Simulation summary

With r2SCAN+SOC, we obtain for Mg4LiAg2 (R-3m, No. 166) an average DOS within approximately ±0.2 eV of the Fermi level of 0.353 states/eV per atom.
With BEEF-vdW, we obtain for Y3InN (Pm-3m, No. 221) (under biaxial strain of +0.75% in the (001) plane) an average DOS within approximately ±0.2 eV of the Fermi level of 0.429 states/eV per atom, an energy relative to the unstrained structure of 1.466 meV atom⁻¹ and a mean in-plane normal stress in the tension-positive convention of 1.395 GPa.
Calculations on CdCo2P2 (I4/mmm) (-0.75% biaxial strain in the (100) plane) with GGA-PBEsol yield a calculated band-gap energy of 0.00 eV.
With GGA-PBEsol, we obtain for TiHf2Nb3C3 (R3, No. 146) (remark: without LO-TO splitting) a highest optical phonon frequency at Γ of 626 cm⁻¹.